Relaxed structures from a DFT study of these cases:
- (dimethylamino)dimethyl(octyl)silane adsorbed on bare TiN(100)
- the reaction SiMe2(nOct)(NMe2) → C12H28NSi* + H* (by C-H scission, with the H going to the surface's N; SiMe2(nOct)(NMe2) = (dimethylamino)dimethyl(octyl)silane) on bare TiN(100)
- the reaction SiMe2(nOct)(NMe2) → SiMe2(nOct)* + NMe2* (SiMe2(nOct)(NMe2) = (dimethylamino)dimethyl(octyl)silane) on bare TiN(100)
- the reaction SiMe2(nOct)(NMe2) → C12H28NSi* + H* (by C-H scission, on the surface's metal atoms; SiMe2(nOct)(NMe2) = (dimethylamino)dimethyl(octyl)silane) on bare TiN(100)

They can include metastable forms and reference structures, such as a clean host or a free molecule. Learned potentials proposed many of the starting structures, and made any amorphous part.

A slab (C12H29N81SiTi80), relaxed in r2SCAN+rVV10 with the first 80 atoms held:
203
Lattice="13.3585 0 0 0 13.3585 0 0 0 30" pbc="T T F"
N 0 0 6
N 6.679 0 6
Ti 4.676 0.668 6
Ti 11.355 0.668 6
N 2.672 1.336 6
N 9.351 1.336 6
Ti 0.668 2.004 6
Ti 7.347 2.004 6
N 5.343 2.672 6
N 12.023 2.672 6
Ti 3.34 3.34 6
Ti 10.019 3.34 6
N 1.336 4.008 6
N 8.015 4.008 6
Ti 6.011 4.676 6
Ti 12.691 4.676 6
N 4.008 5.343 6
N 10.687 5.343 6
Ti 2.004 6.011 6
Ti 8.683 6.011 6
N 0 6.679 6
N 6.679 6.679 6
Ti 4.676 7.347 6
Ti 11.355 7.347 6
N 2.672 8.015 6
N 9.351 8.015 6
Ti 0.668 8.683 6
Ti 7.347 8.683 6
N 5.343 9.351 6
N 12.023 9.351 6
Ti 3.34 10.019 6
Ti 10.019 10.019 6
N 1.336 10.687 6
N 8.015 10.687 6
Ti 6.011 11.355 6
Ti 12.691 11.355 6
N 4.008 12.023 6
N 10.687 12.023 6
Ti 2.004 12.691 6
Ti 8.683 12.691 6
Ti 0 0 8.112
Ti 6.679 0 8.112
N 4.676 0.668 8.112
N 11.355 0.668 8.112
Ti 2.672 1.336 8.112
Ti 9.351 1.336 8.112
N 0.668 2.004 8.112
N 7.347 2.004 8.112
Ti 5.343 2.672 8.112
Ti 12.023 2.672 8.112
N 3.34 3.34 8.112
N 10.019 3.34 8.112
Ti 1.336 4.008 8.112
Ti 8.015 4.008 8.112
N 6.011 4.676 8.112
N 12.691 4.676 8.112
Ti 4.008 5.343 8.112
Ti 10.687 5.343 8.112
N 2.004 6.011 8.112
N 8.683 6.011 8.112
Ti 0 6.679 8.112
Ti 6.679 6.679 8.112
N 4.676 7.347 8.112
N 11.355 7.347 8.112
Ti 2.672 8.015 8.112
Ti 9.351 8.015 8.112
N 0.668 8.683 8.112
N 7.347 8.683 8.112
Ti 5.343 9.351 8.112
Ti 12.023 9.351 8.112
N 3.34 10.019 8.112
N 10.019 10.019 8.112
Ti 1.336 10.687 8.112
Ti 8.015 10.687 8.112
N 6.011 11.355 8.112
N 12.691 11.355 8.112
Ti 4.008 12.023 8.112
Ti 10.687 12.023 8.112
N 2.004 12.691 8.112
N 8.683 12.691 8.112
N 0.001 0 10.236
N 6.68 0.004 10.24
Ti 4.675 0.667 10.226
Ti 11.356 0.666 10.225
N 2.674 1.336 10.239
N 9.35 1.337 10.234
Ti 0.673 2.001 10.223
Ti 7.351 2.021 10.236
N 5.344 2.673 10.239
N 12.02 2.672 10.237
Ti 3.34 3.342 10.225
Ti 10.002 3.347 10.233
N 1.336 4.008 10.239
Ti 6.03 4.672 10.242
Ti 12.691 4.676 10.226
N 4.011 5.343 10.237
N 10.687 5.343 10.235
Ti 2.001 6.013 10.223
Ti 8.677 5.995 10.24
N 6.681 6.679 10.234
N 13.357 6.68 10.239
Ti 4.678 7.346 10.229
Ti 11.353 7.346 10.229
N 2.672 8.016 10.239
N 9.35 8.011 10.236
Ti 0.667 8.683 10.225
Ti 7.349 8.681 10.227
N 5.344 9.349 10.238
N 12.023 9.351 10.238
Ti 3.34 10.02 10.224
Ti 10.021 10.021 10.225
N 1.336 10.687 10.24
N 8.015 10.686 10.236
Ti 6.01 11.352 10.224
Ti 12.691 11.357 10.228
N 4.007 12.023 10.239
N 10.686 12.024 10.235
Ti 2.003 12.691 10.227
Ti 8.682 12.69 10.225
N 8.015 4.008 10.258
Ti 13.357 0.002 12.237
Ti 2.671 1.335 12.236
Ti 9.348 1.332 12.226
Ti 5.34 2.669 12.234
Ti 12.029 2.667 12.225
Ti 1.335 4.008 12.235
Ti 4.003 5.347 12.228
Ti 10.693 5.344 12.232
Ti 0 6.68 12.236
Ti 6.678 6.68 12.237
Ti 2.671 8.016 12.235
Ti 9.352 8.017 12.231
Ti 12.024 9.35 12.234
Ti 5.341 9.354 12.233
Ti 1.336 10.687 12.236
Ti 8.016 10.689 12.232
Ti 4.007 12.024 12.236
Ti 10.688 12.021 12.232
Ti 6.677 13.354 12.232
Ti 8.019 4.014 12.346
N 4.675 0.668 12.395
N 11.356 0.668 12.379
N 0.668 2.004 12.389
N 7.342 1.996 12.377
N 3.338 3.341 12.39
N 10.028 3.331 12.363
N 6.005 4.68 12.388
N 12.691 4.673 12.395
N 2.003 6.012 12.391
N 8.688 6.02 12.384
N 4.673 7.35 12.393
N 11.356 7.349 12.398
N 0.668 8.684 12.391
N 7.348 8.685 12.38
N 3.339 10.02 12.391
N 10.018 10.021 12.387
N 6.011 11.354 12.394
N 12.69 11.354 12.39
N 2.004 12.691 12.393
N 8.683 12.691 12.392
H 5.067 4.063 14.633
H 6.492 6.986 14.591
H 9.043 2.019 14.746
H 10.375 3.838 14.713
H 8.926 7.312 14.776
H 10.518 0.233 14.903
N 8.286 3.974 14.921
H 9.76 5.497 14.857
H 13.038 13.267 14.915
H 7.304 2.096 15.05
H 10.143 9.326 15.039
H 7.616 9.418 14.971
H 11.513 11.315 15.01
H 9.014 11.558 15.024
C 9.645 4.474 15.218
C 8.261 2.549 15.301
H 12.541 1.484 15.545
C 7.003 6.725 15.53
C 12.493 0.408 15.726
C 5.387 4.089 15.677
C 8.311 7.506 15.665
C 8.176 9.016 15.825
C 11.06 13.258 15.796
Si 7.062 4.878 15.882
C 9.553 9.665 15.901
C 9.561 11.186 15.903
C 10.981 11.74 15.876
H 5.36 3.071 16.073
H 4.648 4.671 16.236
H 9.867 4.457 16.294
H 6.296 7.083 16.296
H 8.475 2.4 16.369
H 8.895 7.121 16.51
H 13.039 0.193 16.648
H 10.546 0.344 16.656
H 7.591 9.249 16.723
H 10.078 9.297 16.792
H 11.53 11.387 16.758
H 9.025 11.569 16.78
C 7.504 4.744 17.705
H 7.586 3.709 18.042
H 8.431 5.255 17.971
H 6.702 5.207 18.286

A slab (C12H29N81SiTi80), relaxed in r2SCAN+rVV10 with the first 80 atoms held:
203
Lattice="13.3585 0 0 0 13.3585 0 0 0 30" pbc="T T F"
N 0 0 6
N 6.679 0 6
Ti 4.676 0.668 6
Ti 11.355 0.668 6
N 2.672 1.336 6
N 9.351 1.336 6
Ti 0.668 2.004 6
Ti 7.347 2.004 6
N 5.343 2.672 6
N 12.023 2.672 6
Ti 3.34 3.34 6
Ti 10.019 3.34 6
N 1.336 4.008 6
N 8.015 4.008 6
Ti 6.011 4.676 6
Ti 12.691 4.676 6
N 4.008 5.343 6
N 10.687 5.343 6
Ti 2.004 6.011 6
Ti 8.683 6.011 6
N 0 6.679 6
N 6.679 6.679 6
Ti 4.676 7.347 6
Ti 11.355 7.347 6
N 2.672 8.015 6
N 9.351 8.015 6
Ti 0.668 8.683 6
Ti 7.347 8.683 6
N 5.343 9.351 6
N 12.023 9.351 6
Ti 3.34 10.019 6
Ti 10.019 10.019 6
N 1.336 10.687 6
N 8.015 10.687 6
Ti 6.011 11.355 6
Ti 12.691 11.355 6
N 4.008 12.023 6
N 10.687 12.023 6
Ti 2.004 12.691 6
Ti 8.683 12.691 6
Ti 0 0 8.112
Ti 6.679 0 8.112
N 4.676 0.668 8.112
N 11.355 0.668 8.112
Ti 2.672 1.336 8.112
Ti 9.351 1.336 8.112
N 0.668 2.004 8.112
N 7.347 2.004 8.112
Ti 5.343 2.672 8.112
Ti 12.023 2.672 8.112
N 3.34 3.34 8.112
N 10.019 3.34 8.112
Ti 1.336 4.008 8.112
Ti 8.015 4.008 8.112
N 6.011 4.676 8.112
N 12.691 4.676 8.112
Ti 4.008 5.343 8.112
Ti 10.687 5.343 8.112
N 2.004 6.011 8.112
N 8.683 6.011 8.112
Ti 0 6.679 8.112
Ti 6.679 6.679 8.112
N 4.676 7.347 8.112
N 11.355 7.347 8.112
Ti 2.672 8.015 8.112
Ti 9.351 8.015 8.112
N 0.668 8.683 8.112
N 7.347 8.683 8.112
Ti 5.343 9.351 8.112
Ti 12.023 9.351 8.112
N 3.34 10.019 8.112
N 10.019 10.019 8.112
Ti 1.336 10.687 8.112
Ti 8.015 10.687 8.112
N 6.011 11.355 8.112
N 12.691 11.355 8.112
Ti 4.008 12.023 8.112
Ti 10.687 12.023 8.112
N 2.004 12.691 8.112
N 8.683 12.691 8.112
N 0 0.001 10.238
N 6.678 0.001 10.238
Ti 4.675 0.669 10.227
Ti 11.353 0.669 10.232
N 2.671 1.335 10.241
N 9.351 1.335 10.236
Ti 0.669 2.003 10.226
Ti 7.35 2.006 10.228
N 5.343 2.672 10.24
N 12.022 2.672 10.238
Ti 3.339 3.345 10.224
Ti 10.015 3.336 10.228
N 1.336 4.008 10.24
N 8.015 4.009 10.236
Ti 6.012 4.674 10.228
Ti 12.691 4.674 10.226
N 4.009 5.345 10.239
N 10.687 5.341 10.238
Ti 2.004 6.011 10.225
Ti 8.684 6.012 10.229
N 0.001 6.682 10.241
N 6.68 6.678 10.24
Ti 4.676 7.348 10.226
Ti 11.354 7.347 10.226
N 2.672 8.015 10.24
N 9.352 8.016 10.238
Ti 0.671 8.693 10.235
Ti 7.349 8.681 10.225
N 5.342 9.351 10.24
N 12.023 9.352 10.237
Ti 3.331 10.022 10.231
Ti 10.02 10.02 10.226
N 1.336 10.688 10.235
N 8.015 10.687 10.24
Ti 6.013 11.352 10.223
Ti 12.7 11.355 10.235
N 4.008 12.023 10.239
N 10.688 12.023 10.238
Ti 1.999 12.682 10.234
Ti 8.68 12.694 10.227
Ti 6.679 0 12.234
Ti 13.356 0.005 12.241
Ti 2.673 1.337 12.235
Ti 9.349 1.334 12.245
Ti 5.342 2.672 12.236
Ti 12.024 2.675 12.233
Ti 1.336 4.008 12.237
Ti 8.016 4.006 12.237
Ti 4.008 5.344 12.236
Ti 10.688 5.346 12.234
Ti 0 6.677 12.236
Ti 6.68 6.68 12.236
Ti 2.673 8.012 12.236
Ti 9.352 8.015 12.237
Ti 12.019 9.349 12.232
Ti 5.343 9.35 12.236
Ti 8.014 10.686 12.236
Ti 4.014 12.024 12.234
Ti 10.683 12.022 12.231
Ti 1.34 10.689 12.262
N 4.676 0.669 12.393
N 11.353 0.669 12.385
N 0.668 2.006 12.39
N 7.345 2.003 12.385
N 3.34 3.34 12.391
N 10.02 3.341 12.374
N 6.011 4.676 12.392
N 12.69 4.676 12.394
N 2.004 6.011 12.391
N 8.683 6.012 12.386
N 4.676 7.347 12.391
N 11.355 7.348 12.386
N 0.666 8.676 12.387
N 7.347 8.683 12.391
N 3.346 10.017 12.385
N 10.018 10.019 12.387
N 6.012 11.355 12.39
N 12.685 11.356 12.386
N 2.007 12.699 12.386
N 8.682 12.688 12.392
H 0.922 9.946 14.487
H 1.76 11.535 14.616
H 9.9 1.589 14.693
H 8.25 3.556 14.735
H 12.325 13.19 14.712
H 11.306 10.495 14.876
H 10.724 3.883 15.01
H 9.14 5.838 14.989
H 10.159 8.169 14.975
H 11.629 6.181 15.141
H 8.248 1.136 15.187
C 1.279 10.725 15.175
H 12.642 8.451 15.288
C 9.124 1.728 15.46
C 8.792 3.202 15.626
H 0.348 0.388 15.675
C 12.802 13.13 15.699
C 10.022 4.073 15.834
H 2.044 10.246 15.789
C 9.708 5.563 15.888
C 10.662 7.927 15.923
C 11.67 10.285 15.893
C 10.955 6.435 15.972
C 11.919 8.782 16.047
Si 13.183 11.356 16.186
H 12.106 0.239 16.403
H 9.54 1.308 16.38
H 8.091 3.338 16.458
H 10.852 10.602 16.551
H 9.052 5.773 16.741
H 9.955 8.198 16.717
H 10.54 3.765 16.751
H 11.508 6.2 16.891
H 12.396 8.579 17.014
H 2.242 11.87 17.483
N 0.278 11.223 17.856
C 1.507 11.86 18.29
H 11.754 10.662 18.593
H 1.352 12.901 18.615
C 12.647 11.198 18.913
H 1.947 11.315 19.134
H 12.342 12.206 19.24
H 13.048 10.68 19.793

A slab (C12H29N81SiTi80), relaxed in r2SCAN+rVV10 with the first 80 atoms held:
203
Lattice="13.3585 0 0 0 13.3585 0 0 0 30" pbc="T T F"
N 0 0 6
N 6.679 0 6
Ti 4.676 0.668 6
Ti 11.355 0.668 6
N 2.672 1.336 6
N 9.351 1.336 6
Ti 0.668 2.004 6
Ti 7.347 2.004 6
N 5.343 2.672 6
N 12.023 2.672 6
Ti 3.34 3.34 6
Ti 10.019 3.34 6
N 1.336 4.008 6
N 8.015 4.008 6
Ti 6.011 4.676 6
Ti 12.691 4.676 6
N 4.008 5.343 6
N 10.687 5.343 6
Ti 2.004 6.011 6
Ti 8.683 6.011 6
N 0 6.679 6
N 6.679 6.679 6
Ti 4.676 7.347 6
Ti 11.355 7.347 6
N 2.672 8.015 6
N 9.351 8.015 6
Ti 0.668 8.683 6
Ti 7.347 8.683 6
N 5.343 9.351 6
N 12.023 9.351 6
Ti 3.34 10.019 6
Ti 10.019 10.019 6
N 1.336 10.687 6
N 8.015 10.687 6
Ti 6.011 11.355 6
Ti 12.691 11.355 6
N 4.008 12.023 6
N 10.687 12.023 6
Ti 2.004 12.691 6
Ti 8.683 12.691 6
Ti 0 0 8.112
Ti 6.679 0 8.112
N 4.676 0.668 8.112
N 11.355 0.668 8.112
Ti 2.672 1.336 8.112
Ti 9.351 1.336 8.112
N 0.668 2.004 8.112
N 7.347 2.004 8.112
Ti 5.343 2.672 8.112
Ti 12.023 2.672 8.112
N 3.34 3.34 8.112
N 10.019 3.34 8.112
Ti 1.336 4.008 8.112
Ti 8.015 4.008 8.112
N 6.011 4.676 8.112
N 12.691 4.676 8.112
Ti 4.008 5.343 8.112
Ti 10.687 5.343 8.112
N 2.004 6.011 8.112
N 8.683 6.011 8.112
Ti 0 6.679 8.112
Ti 6.679 6.679 8.112
N 4.676 7.347 8.112
N 11.355 7.347 8.112
Ti 2.672 8.015 8.112
Ti 9.351 8.015 8.112
N 0.668 8.683 8.112
N 7.347 8.683 8.112
Ti 5.343 9.351 8.112
Ti 12.023 9.351 8.112
N 3.34 10.019 8.112
N 10.019 10.019 8.112
Ti 1.336 10.687 8.112
Ti 8.015 10.687 8.112
N 6.011 11.355 8.112
N 12.691 11.355 8.112
Ti 4.008 12.023 8.112
Ti 10.687 12.023 8.112
N 2.004 12.691 8.112
N 8.683 12.691 8.112
Ti 8.683 12.682 10.146
N 13.356 0 10.237
Ti 4.692 0.664 10.239
Ti 11.331 0.659 10.243
N 2.676 1.334 10.237
N 9.349 1.324 10.238
Ti 0.67 2.003 10.215
Ti 7.365 1.989 10.246
N 5.346 2.667 10.233
N 12.024 2.672 10.233
Ti 3.337 3.344 10.222
Ti 10.015 3.328 10.226
N 1.336 4.008 10.236
N 8.012 4.009 10.233
Ti 6.002 4.664 10.217
Ti 12.695 4.682 10.219
N 4.007 5.343 10.231
N 10.688 5.344 10.236
Ti 2.006 6.013 10.228
Ti 8.684 6.014 10.214
N -0.001 6.682 10.237
N 6.679 6.685 10.231
Ti 4.669 7.346 10.226
Ti 11.355 7.354 10.218
N 2.672 8.016 10.236
N 9.352 8.019 10.234
Ti 0.674 8.68 10.224
Ti 7.357 8.717 10.209
N 5.343 9.353 10.234
N 12.014 9.354 10.241
Ti 3.34 10.017 10.221
N 1.331 10.688 10.238
Ti 6.057 11.353 10.25
Ti 12.671 11.358 10.241
N 4.017 12.018 10.241
Ti 2.004 12.688 10.211
Ti 9.981 10.046 10.254
N 8.018 10.701 10.288
N 10.673 12.026 10.256
N 6.694 13.355 10.261
Ti 0.013 0.018 12.229
Ti 2.684 1.33 12.23
Ti 5.344 2.682 12.235
Ti 12.042 2.676 12.221
Ti 1.335 4.004 12.23
Ti 7.997 4.027 12.221
Ti 4.01 5.34 12.232
Ti 10.687 5.338 12.229
Ti 6.678 6.681 12.215
Ti 13.352 6.68 12.232
Ti 2.67 8.017 12.241
Ti 9.364 7.994 12.232
Ti 5.318 9.341 12.235
Ti 12.027 9.334 12.231
Ti 1.327 10.691 12.233
Ti 3.996 12.01 12.228
Ti 6.619 0.024 12.28
Ti 9.379 1.425 12.273
N 7.33 8.639 12.294
Ti 10.76 11.992 12.286
N 4.676 0.665 12.392
N 11.374 0.673 12.365
N 0.678 2.006 12.382
N 7.341 2.021 12.389
N 3.335 3.34 12.376
N 10.026 3.358 12.366
N 6.007 4.681 12.377
N 12.696 4.676 12.386
N 2 6.007 12.38
N 8.681 6.009 12.381
N 4.667 7.341 12.372
N 11.358 7.342 12.386
N 0.666 8.678 12.39
N 3.331 10.018 12.387
N 10.018 10.015 12.388
N 6.008 11.355 12.379
N 12.692 11.354 12.4
N 2.005 12.69 12.385
Ti 7.971 10.571 12.542
N 8.683 12.76 12.917
H 9.473 2.322 14.43
N 7.781 10.091 14.521
H 5.921 0.252 14.644
H 5.912 9.07 14.584
H 11.365 11.998 14.643
Si 9.039 13.049 14.615
H 4.811 2.584 14.677
H 3.768 4.873 14.716
H 2.692 7.148 14.732
H 8.131 8.003 14.723
H 9.593 9.033 14.679
H 5.84 10.844 14.825
C 9.812 1.418 14.948
H 10.9 1.382 14.867
H 7.277 2.312 15.041
H 5.222 6.885 14.997
C 8.556 8.988 15.029
C 6.441 9.958 15.028
H 6.248 4.607 15.102
C 10.441 11.956 15.241
H 10.155 10.914 15.354
C 6.362 0.455 15.636
C 3.247 7.446 15.631
H 3.475 8.512 15.562
C 5.281 2.772 15.659
C 4.246 5.107 15.684
C 6.561 1.959 15.789
C 5.506 4.268 15.837
C 4.507 6.605 15.779
C 7.625 12.979 15.863
H 9.559 1.606 15.996
H 7.365 11.931 15.991
H 8.585 8.968 16.13
H 6.42 9.764 16.113
H 10.737 12.342 16.223
H 5.583 0.133 16.34
H 4.539 2.418 16.386
H 3.504 4.808 16.435
H 2.567 7.3 16.475
H 4.994 6.829 16.735
H 7.012 2.158 16.77
H 5.943 4.451 16.826
H 8.084 13.291 16.813

A slab (C12H29N81SiTi80), relaxed in r2SCAN+rVV10 with the first 80 atoms held:
203
Lattice="13.3585 0 0 0 13.3585 0 0 0 30" pbc="T T F"
N 0 0 6
N 6.679 0 6
Ti 4.676 0.668 6
Ti 11.355 0.668 6
N 2.672 1.336 6
N 9.351 1.336 6
Ti 0.668 2.004 6
Ti 7.347 2.004 6
N 5.343 2.672 6
N 12.023 2.672 6
Ti 3.34 3.34 6
Ti 10.019 3.34 6
N 1.336 4.008 6
N 8.015 4.008 6
Ti 6.011 4.676 6
Ti 12.691 4.676 6
N 4.008 5.343 6
N 10.687 5.343 6
Ti 2.004 6.011 6
Ti 8.683 6.011 6
N 0 6.679 6
N 6.679 6.679 6
Ti 4.676 7.347 6
Ti 11.355 7.347 6
N 2.672 8.015 6
N 9.351 8.015 6
Ti 0.668 8.683 6
Ti 7.347 8.683 6
N 5.343 9.351 6
N 12.023 9.351 6
Ti 3.34 10.019 6
Ti 10.019 10.019 6
N 1.336 10.687 6
N 8.015 10.687 6
Ti 6.011 11.355 6
Ti 12.691 11.355 6
N 4.008 12.023 6
N 10.687 12.023 6
Ti 2.004 12.691 6
Ti 8.683 12.691 6
Ti 0 0 8.112
Ti 6.679 0 8.112
N 4.676 0.668 8.112
N 11.355 0.668 8.112
Ti 2.672 1.336 8.112
Ti 9.351 1.336 8.112
N 0.668 2.004 8.112
N 7.347 2.004 8.112
Ti 5.343 2.672 8.112
Ti 12.023 2.672 8.112
N 3.34 3.34 8.112
N 10.019 3.34 8.112
Ti 1.336 4.008 8.112
Ti 8.015 4.008 8.112
N 6.011 4.676 8.112
N 12.691 4.676 8.112
Ti 4.008 5.343 8.112
Ti 10.687 5.343 8.112
N 2.004 6.011 8.112
N 8.683 6.011 8.112
Ti 0 6.679 8.112
Ti 6.679 6.679 8.112
N 4.676 7.347 8.112
N 11.355 7.347 8.112
Ti 2.672 8.015 8.112
Ti 9.351 8.015 8.112
N 0.668 8.683 8.112
N 7.347 8.683 8.112
Ti 5.343 9.351 8.112
Ti 12.023 9.351 8.112
N 3.34 10.019 8.112
N 10.019 10.019 8.112
Ti 1.336 10.687 8.112
Ti 8.015 10.687 8.112
N 6.011 11.355 8.112
N 12.691 11.355 8.112
Ti 4.008 12.023 8.112
Ti 10.687 12.023 8.112
N 2.004 12.691 8.112
N 8.683 12.691 8.112
N 6.678 -0.001 10.239
Ti 4.676 0.663 10.23
Ti 11.355 0.671 10.227
N 2.671 1.336 10.238
N 9.349 1.327 10.24
Ti 0.667 2.004 10.224
Ti 7.348 2.002 10.228
N 5.344 2.67 10.237
N 12.021 2.675 10.237
Ti 3.341 3.344 10.227
Ti 10.015 3.339 10.221
N 1.337 4.008 10.238
N 8.019 4.015 10.239
Ti 6.016 4.672 10.226
Ti 12.696 4.68 10.23
N 4.013 5.345 10.238
N 10.688 5.347 10.236
Ti 2.007 6.011 10.227
Ti 8.691 6.041 10.231
N 6.686 6.688 10.247
N 13.355 6.681 10.235
Ti 4.684 7.347 10.228
Ti 11.341 7.371 10.227
N 2.673 8.016 10.237
Ti 0.654 8.681 10.241
Ti 7.38 8.704 10.233
N 5.348 9.35 10.247
Ti 3.333 10.023 10.232
Ti 9.994 9.999 10.231
N 1.331 10.684 10.241
N 8.014 10.687 10.231
Ti 6.033 11.348 10.227
Ti 12.686 11.333 10.24
N 4.01 12.02 10.24
N 10.683 12.018 10.241
Ti 1.996 12.688 10.228
Ti 8.668 12.662 10.231
N 13.353 13.352 10.24
N 9.354 8.016 10.26
N 12.015 9.352 10.253
Ti 6.68 0.005 12.248
Ti 13.355 0.001 12.235
Ti 2.671 1.334 12.234
Ti 9.352 1.337 12.233
Ti 5.342 2.674 12.234
Ti 12.021 2.671 12.233
Ti 1.339 4.004 12.234
Ti 8.015 4.003 12.233
Ti 4.014 5.346 12.235
Ti 10.683 5.336 12.223
Ti 0.01 6.669 12.248
Ti 6.693 6.685 12.243
Ti 2.676 8.015 12.229
Ti 5.337 9.352 12.242
Ti 1.335 10.681 12.25
Ti 4.003 12.024 12.236
Ti 10.681 12.027 12.234
N 11.376 7.32 12.302
Ti 12.014 9.342 12.35
N 10.006 10.04 12.286
N 4.671 0.672 12.374
N 11.353 0.669 12.392
N 0.668 2.003 12.388
N 7.349 2.009 12.382
N 3.341 3.338 12.389
N 10.018 3.339 12.388
N 6.015 4.677 12.39
N 12.691 4.666 12.383
N 2.014 6.007 12.384
N 8.691 6.013 12.4
N 4.68 7.348 12.391
N 0.668 8.678 12.382
N 7.347 8.674 12.381
N 3.34 10.017 12.395
Ti 7.987 10.69 12.426
N 5.993 11.36 12.361
N 12.684 11.358 12.384
N 2 12.692 12.39
N 8.684 12.706 12.359
Ti 9.379 8.033 12.479
H 7.971 10.716 14.187
H 0.8 6.935 14.526
H 10.074 10.86 14.543
H 6.381 0.658 14.58
H 12.458 6.364 14.59
C 10.141 8.295 14.571
N 11.37 9.195 14.6
H 0.523 10.43 14.575
H 11.783 11.257 14.938
H 4 13.218 14.885
H 10.42 7.304 14.954
C 13.245 6.901 15.131
C 10.971 10.54 15.082
H 8.414 12.631 15.231
H 9.395 8.713 15.259
H 1.679 9.34 15.323
H 5.99 11.675 15.284
H 3.44 10.872 15.358
H 1.537 12.508 15.367
H 8.652 1.011 15.515
C 0.738 9.872 15.501
C 6.584 0.353 15.621
Si 12.691 8.615 15.654
C 8.076 0.13 15.817
C 4.235 12.805 15.879
H 0.129 6.284 16
C 5.726 12.498 15.958
H 10.69 10.524 16.143
H 6.251 1.214 16.215
C 3.326 11.613 16.159
C 1.864 12.026 16.3
H 3.999 0.251 16.588
C 0.899 10.888 16.635
H 13.282 11.322 16.879
H 8.302 13.292 16.868
H 5.97 12.155 16.971
H 3.65 11.118 17.084
H 1.796 12.792 17.081
C 12.104 8.491 17.426
H 11.236 7.831 17.496
H 1.236 10.379 17.545
H 11.831 9.453 17.86
H 12.896 8.064 18.048
